At the r2SCAN+rVV10 level, the (110) facet of tetragonal MgHgSn2As4 in I-4 shows a surface energy of 0.68 J/m².
According to r2SCAN+rVV10, rhombohedral KScS2 in R-3m has a formation energy of -2.06 eV per atom.